Simulation summary

[r²SCAN+rVV10] Ge(100)(2×1) with two H atoms per dimer (one on each Ge), etch step (*Ge)2(*GeH)Ge(NH2) + HF(g) → (*Ge)2GeF(NH2) + *GeH2 (HF breaking the Ge-Ge dimer bond), simulation cell of 1.28 nm² (remark: its k-points omit Γ, so the gap may be too wide): computed electronic band gap of the thin slab prior to the step, with surface states included = 1.39 eV, computed electronic gap of the thin slab model at the TS geometry, counting surface states = 1.25 eV, computed electronic band gap of the product-adsorbed thin slab, with surface states included = 1.48 eV
[HSE06-D3(BJ)//r²SCAN+rVV10] Si(100)-(2×1), with one Br on each dimer atom, etch step (*Si)SiBr3 + Cl2(g) → *SiCl + SiBr3Cl(g) (Cl2 breaking the last Si-Si back bond; once the site has reacted with 2 Br2), 1.18 nm² cell (remark: includes the strain of a crowded layer; its k-points omit Γ, so the gap may be too wide; may include the relief of strain in an etched pit): computed electronic gap of the thin product slab (surface states included, no gas-phase products present) = 1.97 eV, top of the slab's occupied states relative to vacuum at the end of the step, with any evolved gas removed = -6.26 eV, E_LUMO − E_vac of the slab (after the step, any gaseous product desorbed) = -4.29 eV
[HSE06-D3(BJ)//r²SCAN+rVV10] hydroxylated α-cristobalite SiO₂(101) (single silanols, 4.9 OH/nm²), reaction O-Ge(OEt)3* + NH3 → O-Ge(NH2)(OEt)2* + EtOH (co-reactant's ligand exchange; following O-H* + Ge(OEt)4 → O-Ge(OEt)3* + EtOH; the grafted Ge is bonded to one O of the surface), in-plane supercell area of 1.63 nm²: computed thin-slab band gap with surface states for the starting surface = 7.06 eV, pre-reaction HOMO level of the slab relative to E_vac = -8.11 eV, slab LUMO energy relative to vacuum before the reaction step = -1.05 eV, computed final-state band gap Eg of the thin slab (with surface states, without any gas-phase product) = 6.61 eV, highest occupied orbital energy E_HOMO of the reacted slab (vacuum level at zero, any gaseous product desorbed) = -7.75 eV, E_LUMO of the reacted slab vs. vacuum (any gas-phase product removed) = -1.14 eV
[HSE06-D3(BJ)//r²SCAN+rVV10] hydroxylated wurtzite ZnO(0001), with 5.6 bridging OH per nm², reaction O-ZnCl* + H2O → O-Zn(OH)* + HCl (co-reactant's ligand exchange; following O-H* + ZnCl2 → O-ZnCl* + HCl; the grafted Zn is bonded to one O and one OH of the surface), 1.08 nm² cell (remark: the polar slab has an unscreened field; the reference surface relaxed to a lower form; the surface rearranged as it relaxed): computed thin-slab band gap with surface states for the starting surface = 2.31 eV, pre-reaction HOMO level of the slab relative to E_vac = -6.14 eV, slab LUMO energy relative to vacuum before the reaction step = -3.83 eV
[HSE06-D3(BJ)//r²SCAN+rVV10] β-Si₃N₄(0001) (clean surface), etch step PF3(g) → F (on 1 Si) + PF2 (on 1 N and 1 Si) (PF3 breaking its P-F bond), simulation cell of 1.50 nm² (remark: the saddle covers only a later part of the step; the surface is metastable, as it has a lower form): computed electronic gap of the thin slab model at the TS geometry, counting surface states = 3.04 eV
[HSE06-D3(BJ)//r²SCAN+rVV10] OH- and H-covered (101̄0) face of GaN (one OH on each topmost gallium, one H on each topmost nitrogen), etch step *Ga + *OH + HF(g) + NH3(g) → *Ga-F + H2O(g) + NH3(g) (HF turning OH into H2O, with NH3 as the proton's relay), simulation cell of 0.99 nm² (remark: the saddle covers only a later part of the step): computed electronic gap of the thin slab model at the TS geometry, counting surface states = 3.82 eV
[r²SCAN+rVV10] H/Si(001)-(2×1) surface, reaction CH3(g) + H* → CH4(g) (abstraction by a radical) at a surface Ge atom next to Ge, in-plane supercell area of 2.36 nm² (remark: its k-points omit Γ, so the gap may be too wide): computed thin-slab band gap with surface states for the starting surface = 1.99 eV, computed E_gap (thin slab, incl. surface states, TS) = 1.97 eV, computed final-state band gap Eg of the thin slab (with surface states, without any gas-phase product) = 1.01 eV